At the GGA-PBEsol level, ScTa5 in P-62m shows a formation energy of 0.3 eV/atom.